Computed values

| Crystal | Space group | Method | Result |
|---|---|---|---|
| InAl4P3As2 | R3m | PBE | elastic stiffness c13 36.30 GPa; elastic stiffness c33 142.5 GPa; elastic stiffness c44 35.61 GPa; Poisson's ratio νH in the Hill approximation 0.261; theoretical Vickers hardness (Hv, empirical model) 6.103 GPa; polycrystalline longitudinal elastic wave velocity vl 6.096 km s⁻¹ |
| Na3Cl2Br | P-6m2 | PBEsol+D3 | elastic stiffness c13 11.92 GPa; elastic stiffness c33 54.12 GPa; elastic stiffness c44 9.15 GPa; Poisson's ratio νH in the Hill approximation 0.300; polycrystalline longitudinal elastic wave velocity vl 3.894 km s⁻¹; shear sound speed (polycrystalline) 2.083 km s⁻¹ |
| ordered MoS₁.₇₅Se₀.₂₅ | #156 | PBE+D3(BJ) | elastic stiffness c13 11.02 GPa; elastic stiffness c33 64.12 GPa; elastic stiffness c44 21.18 GPa |
| RuCoAl₂ | #123 | PBEsol | elastic stiffness c13 144.3 GPa; elastic stiffness c33 342.4 GPa; elastic stiffness c44 134.2 GPa; Poisson's ratio νH in the Hill approximation 0.258; polycrystalline longitudinal elastic wave velocity vl 7.060 km s⁻¹; shear sound speed (polycrystalline) 4.031 km s⁻¹ |
| In2Ga3AlN6 | P3m1 | PBEsol | elastic stiffness c13 93.26 GPa; elastic stiffness c33 345.1 GPa; elastic stiffness c44 67.53 GPa |
| WAlN₂ | #156 | PBEsol | elastic stiffness c13 163.4 GPa; elastic stiffness c33 581.1 GPa; elastic stiffness c44 70.45 GPa; Poisson's ratio νH in the Hill approximation 0.322; polycrystalline longitudinal elastic wave velocity vl 6.608 km s⁻¹; shear sound speed (polycrystalline) 3.385 km s⁻¹ |
| ordered GaP₀.₆As₀.₄ | #160 | PBEsol | elastic stiffness c13 36.90 GPa; elastic stiffness c33 162.3 GPa; elastic stiffness c44 43.40 GPa; Poisson's ratio νH in the Hill approximation 0.242; theoretical Vickers hardness (Hv, empirical model) 7.419 GPa; polycrystalline longitudinal elastic wave velocity vl 5.565 km s⁻¹ |
| PbSi₃C₄ | #156 | PBEsol | elastic stiffness c13 60.42 GPa; elastic stiffness c33 443.4 GPa; elastic stiffness c44 103.4 GPa; Poisson's ratio νH in the Hill approximation 0.207; polycrystalline longitudinal elastic wave velocity vl 7.786 km s⁻¹; shear sound speed (polycrystalline) 4.731 km s⁻¹ |